Computed values

Formula  Space group  Functional  Result
Ba2CaSi2O6  R-3m  r²SCAN  conduction-band density-of-states effective mass 3.4 m₀; effective density of states in the conduction band at 300 K 1.6e+20 cm⁻³; E_CB2 − E_CB1 0.00 eV; hole effective mass 1.3 m₀; mdh* 1.5 m₀; NV (300 K) 4.5e+19 cm⁻³
La2Cr2Ge2N  C2/m  r²SCAN  electronic DOS at the Fermi energy 0.26 per eV per atom
CoFeO(BO3) warwickite  Pnma  r2SCAN+U  hydrostatic pressure coefficient of the energy gap -11.2 meV/GPa; computed hydrostatic deformation potential of the gap (dE_g/dlnV) 1.84 eV; computed change in the smallest direct energy gap per unit volumetric strain 3.10 eV; d(log moment)/d(log volume) 0.09; bulk modulus 165 GPa
Bi11Sb  Cm  r2SCAN+rVV10  average Bader charge of Bi 0.02 e; average Bader charge of Sb -0.17 e
TlIr(SO4)2  P-3  r2SCAN shifted to the HSE06 gap  n(0) 1.83; electronic contribution to the dielectric constant 3.35; real part of the complex refractive index at 589 nm 1.86; static electronic birefringence 0.007; birefringence at a wavelength of 589 nm 0.005; Abbe coefficient 39
ScV6Sn6  P6/mmm  r²SCAN  R(450 nm) 42 %; R(550 nm) 45 %; R(633 nm) 49 %; R(650 nm) 50 %
Ra2InO3Cl  P4/nmm  r²SCAN  V/N 20.5 Å³/atom
Li3NpSb2Se6  C2/m  r²SCAN  6d orbital population per Np atom (occupied states) 1.9; 5f orbital population per Np atom (occupied states) 4.2; occupied Np 5f band center relative to the valence band maximum -0.34 eV; 5s orbital population per Sb atom (occupied states) 2.0; occupied Sb 5s band center relative to the valence band maximum -8.38 eV; 5p orbital population per Sb atom (occupied states) 2.3
HfZr2NbN4  P2/m  r²SCAN  bare intraband plasma frequency ħω_p 7.23 eV; lowest of the three principal unscreened plasma energies 6.17 eV; ħω of the lowest plasmon 3.51 eV; width of the transparency window above the plasmon 0.00 eV; localised surface plasmon Q factor (−ε1/ε2) for 633 nm light 3.1; opaque-surface solar absorptance α_sol 16 %
Sr2MgIr4Ge3  P-4m2  r²SCAN  elastic stiffness C11 199 GPa; elastic stiffness C12 82.6 GPa; elastic stiffness C13 103 GPa; elastic stiffness C33 184 GPa; elastic stiffness C44 55.2 GPa; elastic stiffness C66 67.1 GPa
ScMg3Ag  Pnma  r²SCAN  nearest-neighbour Mg–Ag distance 2.75 Å; nearest-neighbour Sc–Ag distance 3.04 Å
Rb2MnI4  P21/m  HSE  computed minimum direct energy gap 4.39 eV; computed band gap in the presence of spin-orbit coupling 4.21 eV
SrNiGeSi2  I4mm  r²SCAN  nearest-neighbour Ni–Si distance 2.31 Å; nearest-neighbour Ni–Ge distance 2.45 Å; nearest-neighbour Sr–Ge distance 3.12 Å
BaSiF6 (barium hexafluorosilicate)  R-3m  r2SCAN with spin–orbit coupling  spin splitting of the valence band 0.00 meV; valence-band spin-splitting strength αv 0.00 eV Å; conduction-band spin splitting 0.00 meV; k-linear conduction-band spin-splitting coefficient 0.00 eV Å
ScSbSe3  R3m  r2SCAN+rVV10  ab-plane hole mass 0.86 m₀; c-axis hole effective mass 0.38 m₀
Sr6CuAg3  P21/m  r²SCAN  mean Bader atomic volume of strontium 28.7 Å^3; mean Bader atomic volume of copper 42.1 Å^3; mean Bader atomic volume of silver 50.5 Å^3